Simulation summary

InGaZnO4 (space group P2/m), O interstitial, Ga and Zn ordered in rows, charge -1, spin 1/2, about Cs symmetry, nucleus: In with 6 O at 2.12 to 2.24 Å, 5.96 Å from the atom with the most spin, mean of 2 alike; r2SCAN on HSE06 geometries (remark: this charge is never the stable one; the state is in doubt); ¹¹⁵In nuclear quadrupole coupling constant: 175 MHz; integrated spin magnetization in the atom's Voronoi volume: 0.001 electrons
bixbyite In2O3 (space group Ia-3), Cu-on-In substitution, charge 0, spin 1, on the In site with 6 O at a mean 2.18 Å, about S6 symmetry, nucleus: In with 6 O at 2.13 to 2.22 Å, 3.3 Å from the atom with the most spin, mean of 6 alike; DFT-HSE06; ¹¹⁵In nuclear quadrupole coupling constant: 121 MHz; EFG asymmetry parameter η: 0.82; integrated spin magnetization in the atom's Voronoi volume: -0.002 electrons; l = 0 projected spin population in the atom's PAW sphere: -0.002 electrons; atomic p spin population ρp (PAW sphere): -0.001 electrons